DFT results

According to HSE06, Cd on Ga's site next to Zn on Ga's site in wurtzite GaN (space group P63mc) (charge -1, spin 1/2, about C1 symmetry, nucleus: N with 2 Ga at 1.91 to 1.92 Å, 1 Zn at 2.01 Å and 1 Cd at 2.22 Å, with the most spin) has a nitrogen-14 hyperfine interaction tensor eigenvalue closest to zero of -7.11 MHz, a ¹⁴N principal hyperfine coupling constant (middle by magnitude) of -7.30 MHz, an A(¹⁴N) principal value (largest in magnitude) of 78.8 MHz and a core-polarization contribution to the ¹⁴N isotropic hyperfine coupling constant of -29.3 MHz.